Computed values

Crystal  Space group  Functional  Remark  B/G ratio  Longitudinal elastic wave velocity (v$_{l}$) [km/s]  Shear-wave speed c$_{s}$ [km/s]  Average speed of sound [km/s]  T$_{Debye}$ [K]  Minimum lattice contribution to the thermal conductivity [W/mK]
AuPt$_{2}$Mo  P4/mmm, #123  r2SCAN  metallic, and in good metals electrons carry most of the heat  3.19  4.23  1.99  2.24  266  0.73
HgBaO$_{2}$  P6$_{3}$22, #182  r2SCAN  -  3.19  3.35  1.58  1.77  191  0.47
Er2Pd2In  P4/mbm  r2SCAN  metallic, and in good metals electrons carry most of the heat  2.52  3.79  1.93  2.17  233  0.56
Al$_{2}$Ga$_{4}$La$_{3}$  C2/m, #12  r2SCAN  metallic, and in good metals electrons carry most of the heat  1.27  5.04  3.12  3.44  353  0.75
Al$_{12}$Co$_{7}$  P-1, #2  r2SCAN  metallic, and in good metals electrons carry most of the heat  1.51  7.57  4.49  4.97  632  1.7
SnGa$_{4}$Au$_{3}$Sr$_{2}$  P-4m2, #115  r2SCAN  metallic, and in good metals electrons carry most of the heat  3.12  3.41  1.62  1.82  193  0.47
ZnAgCaSr  Amm2, #38  r2SCAN  metallic, and in good metals electrons carry most of the heat  2.38  3.36  1.74  1.95  189  0.40
Ni$_{2}$Y$_{3}$Ge$_{4}$  C2/m, #12  r2SCAN  metallic, and in good metals electrons carry most of the heat  1.76  5.21  2.96  3.29  365  0.86